[RPBE on rescaled r2SCAN geometries] an extra Br atom in amorphous TiSi, mean over cells, most stable site half filled in equilibrium with ideal Br2 gas (remark: not checked against measurements; a site's energy may be too low, if the glass itself settled; a most stable site has a host atom moved to another place, and a lower one may have been missed; a learned potential made the glass): log₁₀ P (gas pressure P in bar) at 25 °C = 37.2, log₁₀ P (gas pressure P in bar) at 100 °C = 31.7, log₁₀ P (gas pressure P in bar) at 400 °C = 21.7
[r2SCAN] excess oxygen atom in a-Ru50Ti50, mean over cells, most stable site half filled in equilibrium with ideal triplet O2 gas (remark: not checked against measurements; a learned potential made the glass): log₁₀ P (gas pressure P in bar) at 25 °C = -140.1, log₁₀ P (gas pressure P in bar) at 100 °C = -110.1, log₁₀ P (gas pressure P in bar) at 400 °C = -56.9